Computed values

Q: What does DFT-PBE give for YMn16Ga12 in I-43m?
A: The energy of formation is 0.04 eV/atom.